First-principles data

With PBEsol+D3(BJ), we obtain for triclinic Na3BrI2 in P1, #1 (P1 chemical order, 50% hetero-pairs) (remark: doubtful: it includes the strain energy of another functional's geometry) an energy relative to the Imm2 order of 1.717 meV/atom.